compound & symmetry & functional & result \\
\hline
Sn4Cu3NiCa2 & P-4m2, No. 115 & r2SCAN & Sn 5p electron count per atom (filled states) 3.3; band center ε_5p − EF of occupied Sn states -2.93 eV \\
MnCo2Se4 & Fd-3m, No. 227 & r2SCAN + spin-orbit coupling & Mn orbital moment for magnetization along the a axis 0.016 μB; Se orbital moment for magnetization along the a axis 0.002 μB \\
BaSrCd2O2S2 & P3m1 & r2SCAN + spin-orbit coupling & spin-splitting energy ΔE (VB) 0.00 meV; CB spin splitting 0.00 meV \\
Pt2K3RbAs2 & Pm, No. 6 & r2SCAN+rVV10 & DOS at the Fermi level 0.28 per eV per atom \\